Computed values

Q: What does GGA-PBE give for hexagonal Ca1 Mg2 (#194)?
A: The enthalpy of formation is -0.11 eV per atom.
In the lab, it shows a formation enthalpy of -39.7 kJ/mol (C14).